DFT results

[r2SCAN] orthorhombic PbIn₂PuO₈ (Cmmm, #65): magnetic moment per atom = 0.00 μB per atom